Calculated properties

rev-vdW-DF2 with HSE06 band edges run on MgZnSe2 (space group P-4m2), interstitial H, an ordered alloy, with the pure elements as reservoirs (remark: a lower state may be missing; not checked against measurements) finished: formation energy with Fermi level in mid gap = 1.19 eV, most stable charge with Fermi level in mid gap = 1 e
r2SCAN with HSE06 band edges run on cubic perovskite TiSrO3, interstitial platinum, each chemical potential set to the energy per atom of the pure element (remark: a lower state may be missing; not checked against measurements) finished: formation energy with Fermi level in mid gap = 3.37 eV, most stable charge with Fermi level in mid gap = 2 e